Calculations on aqueous-phase Si–Si bond scission by water (aided by H3PO4) in the Si(SiH3)2(OH)-SiH3 cluster model of Si (3 additional explicit waters, etchant concentration 1 mol/L, associative mechanism, alternative to the lowest-energy path located) with ωB97M-V/C-PCM//B3LYP-D4 (remark: this method missed its lab check; a structure keeps a stray imaginary mode) yield an activation free energy at 25 °C (largest rise from the reactants or any earlier minimum) of 135.6 kJ mol⁻¹.